We ran r²SCAN ΔSCF on r²SCAN+rVV10 geometries on a C atom (in a molecule with no bond to the surface; bonded to O and 2 C; one of 2 alike) of intact adsorbed acetylacetone (enol) on amorphous SiO2 with 4.1 OH per nm² (coverage 0.69 per nm²) (remark: not checked against measurements; one small patch, and a learned potential made the glass; the surface is metastable, as it has a lower form) and found that its C 1s binding energy shift vs. gas-phase acetylacetone (reference C bonded to O and 2 C, bond lengths to non-H atoms 1.25, 1.43 and 1.50 Å) is 0.08 eV, its initial-state part of the C 1s shift (relative to C bonded to O and 2 C in gaseous Hacac, 1.25, 1.43 and 1.50 Å from its heavy neighbours) is 0.89 eV and its final-state (screening) part of the C 1s shift (relative to C bonded to O and 2 C in gaseous Hacac, 1.25, 1.43 and 1.50 Å from its heavy neighbours) is -0.81 eV.

When the reaction NH3(g) → NH2* + H* (dissociative adsorption; NH2 goes to the In atom and H to the N atom) at two bonded surface atoms (bare In and bare N) on InN(10-10) clean surface (1.61 nm² surface cell) is calculated with transition-state theory on RPBE//r²SCAN+rVV10 (remark: r2SCAN+rVV10 missed its lab check on barriers), the log10 of the rate coefficient in s⁻¹ for crossing the barrier out of the adsorbed state at 400 °C is 8.5, the log10 of the rate coefficient in s⁻¹ for crossing the barrier out of the adsorbed state at 550 °C is 9.3 and the log10 of the rate coefficient in s⁻¹ for crossing the barrier out of the adsorbed state at 700 °C is 10.0.